{"compound": "CaYZnAl", "space_group": "P4mm", "method": "r²SCAN", "⟨q_Bader⟩(Ca) [e]": 1.28, "⟨q_Bader⟩(Y) [e]": 1.42, "⟨q_Bader⟩(Zn) [e]": -1.31, "⟨q_Bader⟩(Al) [e]": -1.39}
{"compound": "Sn2In9Ba3", "space_group": "No. 71", "method": "r²SCAN", "⟨q_Bader⟩(Ba) [e]": 1.21, "⟨q_Bader⟩(In) [e]": -0.30, "⟨q_Bader⟩(Sn) [e]": -0.46}
{"compound": "Co2MgY3", "space_group": "No. 123", "method": "r²SCAN", "⟨q_Bader⟩(Y) [e]": 1.31, "⟨q_Bader⟩(Mg) [e]": -0.47, "⟨q_Bader⟩(Co) [e]": -1.73}
{"compound": "InZr3N", "space_group": "No. 47", "method": "r²SCAN", "⟨q_Bader⟩(Zr) [e]": 1.07, "⟨q_Bader⟩(In) [e]": -1.20, "⟨q_Bader⟩(N) [e]": -2.02}
{"compound": "PdNb2Ta2", "space_group": "No. 139", "method": "r²SCAN", "⟨q_Bader⟩(Ta) [e]": 0.49, "⟨q_Bader⟩(Nb) [e]": 0.14, "⟨q_Bader⟩(Pd) [e]": -1.26}
{"compound": "Tc3Ir", "space_group": "P63/mmc", "method": "r²SCAN", "⟨q_Bader⟩(Tc) [e]": 0.28, "⟨q_Bader⟩(Ir) [e]": -0.85}
{"compound": "Mn2VTi3", "space_group": "No. 123", "method": "r²SCAN", "⟨q_Bader⟩(Ti) [e]": 0.93, "⟨q_Bader⟩(V) [e]": -0.62, "⟨q_Bader⟩(Mn) [e]": -1.09}
{"compound": "ReO2F3", "space_group": "No. 14", "method": "r2SCAN+rVV10", "⟨q_Bader⟩(Re) [e]": 3.19, "⟨q_Bader⟩(O) [e]": -0.67, "⟨q_Bader⟩(F) [e]": -0.62}
{"compound": "TlCoVS3", "space_group": "P21/m", "method": "r²SCAN", "⟨q_Bader⟩(Tl) [e]": 0.64, "⟨q_Bader⟩(Co) [e]": 0.71, "⟨q_Bader⟩(V) [e]": 1.52, "⟨q_Bader⟩(S) [e]": -0.95}
{"compound": "Am2FeCoO6", "space_group": "No. 14", "method": "r2SCAN+U", "⟨q_Bader⟩(Co) [e]": 1.52, "⟨q_Bader⟩(Fe) [e]": 1.87, "⟨q_Bader⟩(Am) [e]": 2.10, "⟨q_Bader⟩(O) [e]": -1.26}
{"compound": "HfZr2Ga", "space_group": "P4/mmm", "method": "r²SCAN", "⟨q_Bader⟩(Hf) [e]": 0.35, "⟨q_Bader⟩(Zr) [e]": 0.57, "⟨q_Bader⟩(Ga) [e]": -1.49}
{"compound": "ZnAg2Pt5B2", "space_group": "No. 127", "method": "r²SCAN", "⟨q_Bader⟩(Pt) [e]": -0.40, "⟨q_Bader⟩(Ag) [e]": 0.33, "⟨q_Bader⟩(Zn) [e]": 0.54, "⟨q_Bader⟩(B) [e]": 0.39}
{"compound": "NpAcN2I", "space_group": "No. 11", "method": "r2SCAN+rVV10", "⟨q_Bader⟩(Ac) [e]": 2.01, "⟨q_Bader⟩(Np) [e]": 2.01, "⟨q_Bader⟩(N) [e]": -1.62, "⟨q_Bader⟩(I) [e]": -0.77}
{"compound": "ScLiGe", "space_group": "No. 189", "method": "r²SCAN", "⟨q_Bader⟩(Li) [e]": 0.83, "⟨q_Bader⟩(Sc) [e]": 1.52, "⟨q_Bader⟩(Ge) [e]": -2.35}
{"compound": "HfMnGa5", "space_group": "P4/mmm", "method": "r²SCAN", "⟨q_Bader⟩(Hf) [e]": 1.38, "⟨q_Bader⟩(Mn) [e]": 0.11, "⟨q_Bader⟩(Ga) [e]": -0.30}
{"compound": "CoCu3Cl2F6", "space_group": "No. 12", "method": "r2SCAN+U", "⟨q_Bader⟩(Cu) [e]": 1.30, "⟨q_Bader⟩(Co) [e]": 1.57, "⟨q_Bader⟩(Cl) [e]": -0.50, "⟨q_Bader⟩(F) [e]": -0.74}